Computed values

According to HSE06 on r²SCAN geometries, an H atom (of a hydroxyl; nearest O at 0.974 and 1.94 Å; its O has In at 2.10 Å (which has 6 O), In at 2.23 Å (4 O)) at interstitial H (charge -1; as a hydroxyl; nearest metals In at 2.6 Å, In at 2.7 Å, In at 2.9 Å, Ga at 3.1 Å and In at 3.3 Å) in amorphous InGaZnO4 of low density (5.53 g/cm³) (remark: such values missed their lab check, which had only other elements; a learned potential made the glass; metals trap two of the electrons, and in HSE06 such forms are almost never as stable as charge +1) has a ²H C_Q of 0.270 MHz and an asymmetry parameter η of the electric field gradient tensor of 0.05.